r²SCAN+rVV10 run on alpha-Hg [R-3m] finished: density = 13.37 g/cm³, cohesive energy per atom = 0.74 eV per atom, electronic DOS g(E_F) = 0.293 per eV per atom [lab value: density 14.6 g/cm³ (solid), cohesive energy 68 kJ/mol (solid)]
r2SCAN meta-GGA run on ScCu3 [Pm-3m] finished: density = 6.85 g/cm³, cohesive energy per atom = 3.95 eV per atom, electronic DOS g(E_F) = 0.61 per eV per atom
r2SCAN meta-GGA run on Ti₂Ru₂Si [P2₁/m] finished: density = 7.69 g/cm³, energy above the lowest-energy combination of other phases = 27 meV per atom, cohesive energy per atom = 6.20 eV per atom, electronic DOS g(E_F) = 0.19 per eV per atom
SCAN run on LiB₂C₅N [Pnma] finished: density = 2.16 g/cm³
r2SCAN meta-GGA run on CuSc2TaN4 [P-3m1] finished: density = 6.56 g/cm³, energy above the lowest-energy combination of other phases = 292 meV per atom, cohesive energy per atom = 6.11 eV per atom, electronic DOS g(E_F) = 0.33 per eV per atom
r²SCAN+rVV10 run on TlPb₂BiSe₄ [P4/mmm] finished: density = 8.37 g/cm³, energy above the lowest-energy combination of other phases = 95 meV per atom, cohesive energy per atom = 3.23 eV per atom, electronic DOS g(E_F) = 0.21 per eV per atom
r²SCAN+rVV10 run on ZnSnSe₂ [Pmn2₁] finished: density = 5.66 g/cm³, energy above the lowest-energy combination of other phases = 26 meV per atom, cohesive energy per atom = 3.27 eV per atom
r²SCAN+rVV10 run on Ba₂Sb [I4/mmm] finished: density = 4.70 g/cm³, energy above the lowest-energy combination of other phases = 62 meV per atom, cohesive energy per atom = 3.48 eV per atom, electronic DOS g(E_F) = 0.34 per eV per atom [lab value: density 5.23 g/cm³ (La2Sb type, X-ray diffraction)]
r2SCAN meta-GGA run on YVO4 [Pbcn], no spin finished: density = 4.62 g/cm³, cohesive energy per atom = 6.59 eV per atom [lab value: YVO4 (I41/amd): density 4.22 g/cm³ (298 K)]
r2SCAN meta-GGA run on Cd₂Zn₃O₅ [Cmc2₁] finished: density = 6.54 g/cm³, energy above the lowest-energy combination of other phases = 60 meV per atom, cohesive energy per atom = 3.50 eV per atom
r2SCAN meta-GGA run on YNb3C3 [P4/mmm] finished: density = 6.93 g/cm³, energy above the lowest-energy combination of other phases = 146 meV per atom, cohesive energy per atom = 7.10 eV per atom, electronic DOS g(E_F) = 0.41 per eV per atom
r²SCAN+rVV10 run on AgTaSb₂S₆ [P2₁] finished: density = 5.17 g/cm³, energy above the lowest-energy combination of other phases = 20 meV per atom, cohesive energy per atom = 4.10 eV per atom